First-principles data

crystal; symmetry; case; theory; remark; substitution energy [eV]
La2Rh3PtP4; No. 21; Au replacing Rh (4-fold site), 1/9 substitution; DFT-r2SCAN; doubtful: it includes the strain energy of another functional's geometry; 0.71
Y2Pt3AuAl4; No. 115; Pd replacing Pt (4-fold site), 1/12 substitution; DFT-PBEsol; -; 0.30
Ti5Pt3; P-4m2; Au substituting for Pt (12-fold site), 1 in 12; DFT-PBEsol; -; 1.15
In3B3P5As; No. 156; Si replacing B (next to 3 As and 1 P), 1/9 substitution; DFT-PBEsol; -; -0.37
AuAg2Sn; No. 123; Mg replacing Ag, 1/16 substitution; SevenNet-0 (machine-learned potential); -; -0.75
Ca3SiO; No. 74; C replacing O, 1/6 substitution; SevenNet-0 (machine-learned potential); -; 7.39
Ca2Pt4ZnSn3; No. 21; In replacing Sn (4-fold site), 1/9 substitution; BEEF-vdW; doubtful: it includes the strain energy of another functional's geometry; 0.24
Ga4Al2BP7; No. 160; Cd replacing Ga (site 4 of 4), 1/16 substitution; DFT-PBEsol; -; 1.71
Nb3Te4; No. 176; I replacing Te (6-fold site), 1/16 substitution; r2SCAN+rVV10+SOC; doubtful: it includes the strain energy of another functional's geometry; 0.44
tau4-FeAl3Si2; No. 60; Ga replacing Si, 1/8 substitution; DFT-r2SCAN; -; 0.15
Nb2Pd9Bi; P4/mmm; Sc substituting for Nb, 1 in 4; DFT-HSE06; -; -2.62
AgZn2AlS4; I-42m; Cd substituting for Zn, 1 in 8; WC; doubtful: it includes the strain energy of another functional's geometry; 0.42
ordered Sn0.1Si0.9; No. 82; Ga replacing Sn, 1/4 substitution; SCAN; doubtful: it includes the strain energy of another functional's geometry; 0.18
CaY2ZrO6; No. 146; Cd replacing Y (site 2 of 2), 1/8 substitution; DFT (LDA); -; 8.41
Mn3Ir5; No. 65; Cu replacing Mn (next to 10 Ir and 2 Mn), 1/12 substitution; DFT-r2SCAN; -; 1.22
InSbF6; No. 12; Ti replacing In, 1/4 substitution; r2SCAN+rVV10; doubtful: the cells may differ in a second way, such as a distortion that only some of them made, so their differences needn't come from the stated change; -3.69
Ti6Ir7Al16; Fm-3m; Ga substituting for Al (13-fold site), 1 in 16; DFT-r2SCAN; -; 0.67
tetragonal silicon(IV) sulfide; No. 122; Sn replacing Si, 1/16 substitution; DFT-HSE06; -; 1.03
IrGe4; No. 152; Ta replacing Ge (site 2 of 3), 1/24 substitution; PET-OMat-S (machine-learned potential); -; 0.69
TiCoAs; No. 62; Nb replacing Ti, 1/8 substitution; DFT-PBEsol; -; 0.80
stannite Cu2HgSnSe4; -; vanadium replacing Sn, 1/5 substitution; DFT (LDA); doubtful: it includes the strain energy of another functional's geometry; -0.05
pseudowollastonite-type strontium metasilicate; -; Co replacing Si (site 2 of 2), 1/6 substitution; DFT-PBEsol; doubtful; 7.05
VAu3; No. 59; Ta replacing vanadium, 1/8 substitution; TM; doubtful: it includes the strain energy of another functional's geometry; -0.12
Pd2Ge; No. 157; Ti replacing Pd (11-fold site), 1/18 substitution; DFT-r2SCAN; -; 0.06
La5Pt2Sn; No. 69; K replacing La (3-fold site), 1/20 substitution; r2SCAN+rVV10; -; 1.48
Pd7SnGe2; Fmmm; Ag substituting for Pd (11-fold site), 1 in 21; SOGGA; -; 0.97
high-temperature tetragonal niobyl phosphate; -; Ta replacing Nb, 1/4 substitution; DFT (LDA); doubtful: it includes the strain energy of another functional's geometry; -0.43
γ-magnesium orthogermanate; -; Ga replacing Ge, 1/8 substitution; DFT-r2SCAN; -; 2.16
chalcopyrite copper aluminium disulphide; -; Sb replacing S, 1/16 substitution; DFT-HSE06; doubtful: it includes the strain energy of another functional's geometry; 3.27
RbTlIn2I4; P2/m; Cd substituting for Tl, 1 in 4; PET-OMAD-S (machine-learned potential); -; 1.23
chalcopyrite cadmium silicon diarsenide; -; Sc replacing Cd, 1/8 substitution; vdW-DF2; doubtful; -0.83
ThZn4; I4/mmm; Mg substituting for Zn (4-fold site), 1 in 20; PET-OMat-S (machine-learned potential); -; 0.40